{"compound": "monoclinic Co7Ge3", "space_group": "C2/m, no. 12", "system": "(110)-oriented surface, 14.3-Å-thick slab", "method": "PBEsol", "surface energy [J/m2]": 2.33}
{"compound": "rhombohedral Ti6WO12", "space_group": "R-3, no. 148", "system": "(11-20)-oriented surface, 9.0-Å-thick slab", "method": "r2SCAN+D3(BJ)", "remark": "doubtful: it includes the strain energy of another functional's geometry", "surface energy [J/m2]": 1.44}
{"compound": "monoclinic Ag2In2GeO6", "space_group": "C2/m, no. 12", "system": "(110)-oriented surface, 9.4-Å-thick slab", "method": "LDA", "remark": "doubtful: it includes the strain energy of another functional's geometry", "surface energy [J/m2]": 1.11}
{"compound": "orthorhombic AgInTiS3", "space_group": "Cmcm, no. 63", "system": "(010)-oriented surface, 15.1-Å-thick slab", "method": "HSE06", "remark": "doubtful: it includes the strain energy of another functional's geometry", "surface energy [J/m2]": 0.35}
{"compound": "Cs2TlCl5", "space_group": "I4mm", "system": "(100) surface, 7.7 Å film", "method": "HSE06", "surface energy [J/m2]": 0.08}
{"compound": "cubic NiSi2", "space_group": "Fm-3m, no. 225", "system": "(311)-oriented surface, 4.9-Å-thick slab", "method": "HSE06", "remark": "doubtful: it includes the strain energy of another functional's geometry", "surface energy [J/m2]": 1.62}
{"compound": "tetragonal SrLa2Sn2", "space_group": "P4/mbm, no. 127", "system": "(100)-oriented surface, 4.5-Å-thick slab", "method": "PBEsol", "surface energy [J/m2]": 0.95}
{"compound": "orthorhombic CrIr3", "space_group": "Pmmn, no. 59", "system": "(001)-oriented surface, 9.3-Å-thick slab", "method": "r2SCAN", "surface energy [J/m2]": 3.06}
{"compound": "rhombohedral Ra2AsI", "space_group": "R-3m, no. 166", "system": "(11-20)-oriented surface, 9.8-Å-thick slab", "method": "HSE06", "surface energy [J/m2]": 0.47}
{"compound": "cubic V2CrMn", "space_group": "Fm-3m, no. 225", "system": "(110)-oriented surface, 8.1-Å-thick slab", "method": "r2SCAN", "surface energy [J/m2]": 3.36}
{"compound": "tetragonal MoAl", "space_group": "P4/nmm, no. 129", "system": "(100)-oriented surface, 9.6-Å-thick slab", "method": "vdW-DF-cx", "remark": "doubtful: it includes the strain energy of another functional's geometry", "surface energy [J/m2]": 2.88}
{"compound": "tetragonal Pt4Ag5", "space_group": "I4/mmm, no. 139", "system": "(110)-oriented surface, 12.0-Å-thick slab", "method": "TM", "remark": "doubtful: it includes the strain energy of another functional's geometry", "surface energy [J/m2]": 2.09}